First-principles data

low-density a-InGaZnO₄ (ρ = 5.24 g/cm³), O atom (bonded to 1 In and 3 Zn at 1.89 to 2.28 Å), pristine, quenched model 2 / LAK on r2SCAN geometries (remark: such values missed their lab check; a learned potential made the glass) / quadrupole coupling C_Q of ¹⁷O: -1.97 MHz
gas-phase dissociative ionization e⁻ + Ni(dmamp) → Ni + dmamp⁺ (rearranged) + 2 e⁻, dmamp: 1-dimethylamino-2-methyl-2-propoxo / B2GP-PLYP-D3(BJ)//ωB97X-D3(BJ) (remark: not checked against measurements; the double hybrid and the other functionals disagree; spin-contaminated; an electronic state is unsure) / thermochemical threshold energy at 0 K: 7.31 eV
hydrogen-passivated (2×1) reconstruction of the silicon (001) surface, outside the reaction site, reaction NH3(g) → NH2* + H* (dissociative adsorption) at the two atoms of one dimer (bare Si and bare Si), in-plane supercell area 2.36 nm² / r2SCAN+rVV10 (remark: not checked against measurements) / adsorption energy before reaction (negative if bound): -1.41 eV / reaction energy (from the separated reactants to the product): -2.45 eV
a free-standing (110) film of 8 cation layers cut from polar orthorhombic (Pca21) Hf0.5Zr0.5O2, polar axis c, Hf and Zr in alternate planes, with 3 HCl taken up on each face per 37 Å² cell / LDA on r2SCAN+rVV10 geometries (remark: not checked against measurements; sensitive to the arrangement of H) / magnitude of the difference between its faces' vacuum levels: 0.01 eV
TiB [Pnma], (001) top surface, current in that plane and perpendicular to [010], single crystal with fully diffuse surfaces / r2SCAN + a Boltzmann size-effect model (remark: not checked against measurements; its bulk resistivity comes from a calculation that missed its lab check) / thin-film resistivity at 295 K (5 nm thick): 42.9 μΩ cm / thin-film resistivity at 295 K (10 nm thick): 34.3 μΩ cm / thin-film resistivity at 295 K (20 nm thick): 29.9 μΩ cm
hydroxylated monoclinic ZrO₂ (1̄11) facet with 4.5 μ-OH groups per nm², surface Zr atom (bonded to 6 O, and to Cl of the adsorbate; 1.5 Å below the adsorbate-free surface's top heavy atom; one of 2 alike) beside the adsorbed product of the step O-H* + HfCl4 → O-HfCl3* + HCl, adsorbed at a surface density of 0.75 × 10¹⁴ per cm² / HSE06 ΔSCF on r2SCAN+rVV10 geometries (remark: its lab check passed, but had no case like this; its calibration, in a metal, may not carry over; the product may have lower forms; less sure for a transition metal in a compound) / core-level Zr 3d5/2 binding energy (from the vacuum level of the adsorbate-free surface, calibrated to one measured line): 185.98 eV
HfCo₂Si₂ [I4/mmm, tetragonal], structure optimized with r2SCAN / r2SCAN + spin-orbit coupling / ballistic conductance per area (across the (001) plane): 0.743 ×10¹⁵ S/m² / ballistic conductance per area (across the (100) plane): 0.493 ×10¹⁵ S/m² / ballistic conductance per area (across the (110) plane): 0.473 ×10¹⁵ S/m² / ballistic conductance per area (across the (101) plane): 0.528 ×10¹⁵ S/m² / ballistic conductance per area (across the (111) plane): 0.501 ×10¹⁵ S/m²
gaseous Si(NH2)(OMe)2, name: amidodimethoxosilicon / ωB97M-V without VV10//ωB97X-D3(BJ) (remark: not checked against measurements) / mean static electronic polarizability: 10.9 Å³
amorphous mixed oxide of indium, gallium and zinc in the atomic proportions 3:1:1, O atom (neighbours Zn at 1.96 Å (which has 4 O), Zn at 2.06 Å (4 O), In at 2.10 Å (6 O), In at 2.21 Å (7 O); H at 2.28 Å; 2.28 Å from the defect) at interstitial H (charge 0; as H on metal; nearest metals Zn at 1.7 Å, Zn at 2.0 Å, In at 2.9 Å, In at 3.0 Å and In at 3.2 Å) / r²SCAN (remark: a learned potential made the glass; the structure isn't a minimum in HSE06; this form is never the stable one in HSE06) / net s spin on the atom (in its PAW sphere): 0.004 electrons / net p spin on the atom (in its PAW sphere): 0.072 electrons
O interstitial in amorphous In-Ga-Zn-O (In:Ga:Zn = 1:3:6), mean over sites, Fermi level at the conduction band minimum, against ½O₂ / r²SCAN (remark: a learned potential made the glass; not checked against measurements, and a related check on crystals missed) / formation energy (charge 0): 0.77 eV / formation energy (charge -2): -1.18 eV
HF/α-MoO₃(010) adsorption system (7.0 molecules nm⁻², initially clean surface), 1.29 nm² slab cell / r2SCAN+rVV10 (remark: a rebuilt layer, which a real surface needn't reach; the slab may be too thin) / mean Bader charge before the modification (surface O bonded to 1 H of the added atoms): -1.13 e / mean Bader charge after the modification (surface O bonded to 1 H of the added atoms): -1.17 e / mean length of the intact back bonds to Mo before the modification (surface O bonded to 1 H of the added atoms): 1.940 Å / mean length of the intact back bonds to Mo after the modification (surface O bonded to 1 H of the added atoms): 1.927 Å
zinc-blende SiGe [F4̄3m, cubic], Hᵢ-Sn_Ge, an ordered alloy, charge -1, C3v symmetry, local vibrational mode: the highest of 4, mainly a stretch of Si-H / PBEsol at r2SCAN's lattice (remark: the cell may be too small; rough, as the stretch pulls hard on its neighbours) / harmonic wavenumber (64-site cell, one k-point): 1387 cm-1
hydrogenated a-SiC containing 42 atom % H (Si₄₀C₄₄H₆₀ supercell), one Ar atom / r2SCAN on r2SCAN+rVV10 geometries (remark: not checked against measurements; the glass is a bond-switching model; in some cells the top is approximate, as no saddle converged) / barrier to permeation (highest point of the easiest path through the glass, relative to the free gas, median over 5 cells): 2.44 eV / barrier to diffusion (highest point of the easiest path through the glass, relative to the lowest site, median over 5 cells): 2.03 eV
clean (100) surface of tungsten, one impact of a neutral 8 eV He atom, incident along the normal, on a line that passes 0.77 Å from W at the top and 1.23 Å from W 1.5 Å below the top, slab at 0 K, at the moment of the greatest force on the projectile / r2SCAN molecular dynamics (remark: one trajectory, not a mean) / force on the projectile: 25.8 eV/Å / distance from the projectile to the nearest W atom: 1.29 Å / depth of the projectile (below the host's highest atom, negative above it): -0.96 Å / kinetic energy of the projectile: 1.97 eV
H/Ge(100)-(2×1) with H-Ge-Ge-H dimers, etch step (*Ge)2(*GeH)GeH + HCl(g) → (*Ge)2GeHCl + *GeH2 (HCl breaking the Ge-Ge dimer bond), A_cell = 1.28 nm² / RPBE//r2SCAN+rVV10 (remark: not checked against measurements) / adsorption energy before reaction (negative if bound): 0.07 eV / reaction energy (from the separated reactants to the product): -0.10 eV
Cl interstitial in amorphous In-Ga-Zn-O (In:Ga:Zn = 1:4:1), charge -1, as a chloride ion, with Cl bonded to Ga at 2.40 Å, In at 2.63 Å, In at 2.91 Å / r²SCAN (remark: a learned potential made the glass) / highest harmonic wavenumber of the defect's atoms, with the host held: 253 cm-1 / Bader charge of that Cl: -0.68 e
Si–N bond cleavage by HF together with H₃O⁺ in the silicon nitride cluster model Si(NH₂)₂F-NH₂ in aqueous solution, 3 additional explicit water molecules, 1 M preassociated etchant, associative pathway / PBE0-D3(BJ)/SMD//B3LYP-D4 (remark: this method missed its lab check; the change with temperature is unreliable; a lower path may exist; ωB97M-V's Si-N barriers are far below those from measured etch rates) / log10 of the Eyring rate per bond in s⁻¹ (80 °C, 1 mol/L of preassociated etchant): 4.6
low quartz (silica), V_Si-As_Si, charge 0, spin 1/2, about C1 symmetry, nucleus: Si with 4 O at 1.60 to 1.61 Å, 4.13 Å from the atom with the most spin / DD-PBE0 on HSE06 geometries / net spin on the atom (in its Voronoi cell): 0.000 electrons
hydroxyl-covered wurtzite-type ZnO(0001) bearing 5.6 bridge-bonded OH groups per square nanometer, surface O atom (bonded to H and Zn, and to W of the adsorbate; 0.8 Å above the adsorbate-free surface's top heavy atom) beside the adsorbed product of the step O-H* + WF6 → O-WF5* + HF, adsorbed at a surface density of 0.92 × 10¹⁴ per cm² / r2SCAN ΔSCF on r2SCAN+rVV10 geometries (remark: its lab check passed, but had no case like this; the slab has an unscreened polarization field; the slab's own field lowers the top's lines by roughly 0.2 eV against the substrate's; the product may have lower forms) / initial-state part of the O 1s shift (relative to the substrate's own line): 0.18 eV
hafnon (hafnium silicate), Sb_Hf, in the q = -1 charge state / r²SCAN (remark: such values missed their lab check; the frozen core may make Si's shifts 10 to 20% too large) / initial-state Si 2p binding-energy shift from the perfect crystal (mean over 2 atoms 3.0 Å from the defect's centre): -0.47 eV / initial-state Si 2p binding-energy shift from the perfect crystal (one atom 3.7 Å from the defect's centre): -0.39 eV
AlCl2F adsorbed on Al-terminated Al3Ti(110) / detailed balance with unit sticking on RPBE//rev-vdW-DF2 (remark: the same calculation in rev-vdW-DF2 missed its lab check on binding energies) / log10 of the desorption rate constant in s⁻¹ (200 °C): 3.2 / log10 of the desorption rate constant in s⁻¹ (300 °C): 5.5 / log10 of the desorption rate constant in s⁻¹ (400 °C): 7.2
gas-phase dissociative electron attachment e⁻ + RhCp(PH3) → Rh(PH3) + Cp⁻ / r2SCAN-D4//ωB97X-D3(BJ) (remark: not checked against measurements; a ground state's spin is unsure) / thermochemical threshold energy at 0 K: 1.34 eV
clean ruthenium (0001) surface, pentakis(dimethylamido)tantalum adsorbed on a full inhibitor layer of bis(dimethylamino)dimethylsilane (bound by SiMe2(NMe2)2 → SiC6H17N2* + ½ H2; 1.9 per nm²), in-plane cell area 1.57 nm², pressure of the gas 10 Pa / transition-state theory on optB88-vdW//r2SCAN+rVV10 (remark: not checked against measurements; with estimated vibrations) / log10 of the equilibrium fractional coverage by the intact molecule, ignoring reactions (250 °C): -7.8
aqueous Si–N bond cleavage by HF₂⁻ at a Si(NH₂)-NH corner site of the Si₄(NH)₆ cage model of silicon nitride (other corners H-terminated), extra explicit waters: 3, etchant: 1 M, mechanism: associative / r2SCAN-D4/SMD//B3LYP-D4 (remark: this method missed its lab check; the change with temperature is unreliable; ωB97M-V's Si-N barriers are far below those from measured etch rates) / log10 of the Eyring rate per bond in s⁻¹ (80 °C, 1 mol/L of etchant): 6.3